Task: estimate the PBE0-D3(BJ)/SMD//B3LYP-D4 with no outer waters and a literature proton hydration energy result for the formation of the [Ge(HO₂)(OH)₄]⁻ anion by H⁺ release from aqueous [Ge(HO₂)(OH)₃(H₂O)] (ligand, in any protonation state: peroxide) (remark: the same calculation in ωB97M-V/SMD missed its lab check; the method's mean absolute error on like measurements is 4.1 log units).
Answer: pKa at 25 °C 4.8

Task: estimate the ωB97M-V/SMD//B3LYP-D4 with 12 explicit outer waters result for [Ru(H₂O)₆]³⁺(aq) ⇌ [Ru(OH)(H₂O)₅]²⁺(aq) + H⁺(aq) (remark: this method missed its lab check; the method's mean absolute error on like measurements is 1.6 log units).
Answer: pKa at 25 °C -0.3 and standard Gibbs energy of reaction at 25 °C -1.8 kJ/mol

Q: What does ωB97M-V/SMD//B3LYP-D4 with 12 explicit outer waters give for the formation of the [Zr(O₂)(OH)₃(H₂O)]⁻ anion by H⁺ release from aqueous [Zr(O₂)(OH)₂(H₂O)₂] (ligand, in any protonation state: peroxide) (remark: this method missed its lab check; the method's mean absolute error on like measurements is 1.6 log units)?
A: The pKa at 25 °C is 4.2 and the standard Gibbs energy of reaction at 25 °C is 24.0 kJ/mol.

Task: estimate the ωB97M-V/SMD//B3LYP-D4 with no outer waters and a literature proton hydration energy result for the loss of H⁺ and H₂O from [Mn(NH₃)₂(H₂O)₄]²⁺ to give [Mn(NH₃)₂(OH)(H₂O)₂]⁺ in aqueous solution (remark: this method missed its lab check; the method's mean absolute error on like measurements is 4.1 log units).
Answer: pKa at 25 °C 10.8 and standard Gibbs energy of reaction at 25 °C 61.8 kJ/mol

Q: What does PBE0-D3(BJ)/SMD//B3LYP-D4 with no outer waters and a literature proton hydration energy give for the aqueous equilibrium [Al(C2H7O7P2)(H2O)4]²⁺ + H2O ⇌ [Al(C2H6O7P2)(H2O)5]⁺ + H⁺ (ligand, in any protonation state: 1-hydroxyethane-1,1-diphosphonate) (remark: the same calculation in ωB97M-V/SMD missed its lab check; the method's mean absolute error on like measurements is 4.1 log units)?
A: The pKa at 25 °C is -2.4.

Q: What does PBE0-D3(BJ)/SMD//B3LYP-D4 with no outer waters and a literature proton hydration energy give for the acid dissociation [Mn(HO₂)(H₂O)₅]⁺ ⇌ [Mn(HO₂)(OH)(H₂O)₄] + H⁺ in water (ligand, in any protonation state: peroxide) (remark: the same calculation in ωB97M-V/SMD missed its lab check; the method's mean absolute error on like measurements is 4.1 log units)?
A: The pKa at 25 °C is 14.7.

Task: estimate the ωB97M-V/SMD//B3LYP-D4 with no outer waters and a literature proton hydration energy result for the aqueous equilibrium [MnCl(H2O)5]²⁺ ⇌ [MnCl(OH)(H2O)4]⁺ + H⁺ (remark: this method missed its lab check; the method's mean absolute error on like measurements is 4.1 log units).
Answer: pKa at 25 °C -7.6 and standard Gibbs energy of reaction at 25 °C -43.4 kJ/mol

Task: estimate the ωB97M-V/SMD//B3LYP-D4 with 12 explicit outer waters plus a DLPNO-CCSD(T) correction found without them result for the aqueous deprotonation step [Ir(OH)₄(H₂O)₂]⁻ → [Ir(OH)₅(H₂O)]²⁻ + H⁺ (remark: the same calculation in ωB97M-V/SMD missed its lab check; the method's mean absolute error on like measurements is 1.9 log units).
Answer: pKa at 25 °C 11.8

Q: What does PBE0-D3(BJ)/SMD//B3LYP-D4 with no outer waters and a literature proton hydration energy give for the aqueous equilibrium [Al(C4H5O6)(H2O)4]²⁺ ⇌ [Al(C4H4O6)(H2O)4]⁺ + H⁺ (ligand, in any protonation state: L-tartrate) (remark: the same calculation in ωB97M-V/SMD missed its lab check; the method's mean absolute error on like measurements is 4.1 log units)?
A: The pKa at 25 °C is -3.7.

Q: What does ωB97M-V/SMD//B3LYP-D4 with 12 explicit outer waters give for aqueous H⁺ dissociation ([FeCl₃(H₂O)₃] = [FeCl₃(OH)]⁻ + 2 H₂O + H⁺) (remark: this method missed its lab check; the method's mean absolute error on like measurements is 1.6 log units)?
A: The pKa at 25 °C is 7.6 and the standard Gibbs energy of reaction at 25 °C is 43.4 kJ/mol.

Q: What does ωB97M-V/SMD//B3LYP-D4 with 12 explicit outer waters plus a DLPNO-CCSD(T) correction found without them give for the formation of the [TaCl₂(OH)₄]⁻ anion by H⁺ release from aqueous [TaCl₂(OH)₃(H₂O)] (remark: the same calculation in ωB97M-V/SMD missed its lab check; the method's mean absolute error on like measurements is 1.9 log units)?
A: The pKa at 25 °C is 1.9.

Q: What does LC-ωPBE-D3(BJ)/SMD//B3LYP-D4 with no outer waters and a literature proton hydration energy give for the aqueous equilibrium [In(C6H5N3)(H2O)5]³⁺ + H2O ⇌ [In(C6H4N3)(H2O)6]²⁺ + H⁺ (ligand, in any protonation state: benzotriazole) (remark: the same calculation in ωB97M-V/SMD missed its lab check; the method's mean absolute error on like measurements is 4.1 log units)?
A: The pKa at 25 °C is 7.0.

Q: What does LC-ωPBE-D3(BJ)/SMD//B3LYP-D4 with no outer waters and a literature proton hydration energy give for the loss of H⁺ from [Ti(H₃SiO₄)(OH)(H₂O)₄]²⁺ to form [Ti(H₃SiO₄)(OH)₂(H₂O)₃]⁺ in aqueous solution (ligand, in any protonation state: silicate) (remark: the same calculation in ωB97M-V/SMD missed its lab check; the method's mean absolute error on like measurements is 4.1 log units)?
A: The pKa at 25 °C is -4.9.

Task: estimate the PBE0-D3(BJ)/SMD//B3LYP-D4 with 12 explicit outer waters result for the deprotonation of [Sb(H₂PO₄)(OH)₂(H₂O)₂] in water to give [Sb(HPO₄)(OH)₂(H₂O)]⁻, H₂O and H⁺ (ligand, in any protonation state: phosphate) (remark: the same calculation in ωB97M-V/SMD missed its lab check; the method's mean absolute error on like measurements is 2.2 log units).
Answer: pKa at 25 °C 0.2

Task: estimate the PBE0-D3(BJ)/SMD//B3LYP-D4 with no outer waters and a literature proton hydration energy result for the aqueous equilibrium C6H5N3 ⇌ C6H4N3⁻ + H⁺ (ligand, in any protonation state: benzotriazole) (remark: the same calculation in ωB97M-V/SMD missed its lab check; the method's mean absolute error on like measurements is 3.8 log units).
Answer: pKa at 25 °C 13.8

Task: estimate the r2SCAN-D4/SMD//B3LYP-D4 with no outer waters and a literature proton hydration energy result for the deprotonation of [MoO₂F(OH)(H₂O)₂] in water to give [MoO₃F(H₂O)]⁻, H₂O and H⁺ (remark: the same calculation in ωB97M-V/SMD missed its lab check; the method's mean absolute error on like measurements is 4.0 log units).
Answer: pKa at 25 °C 1.5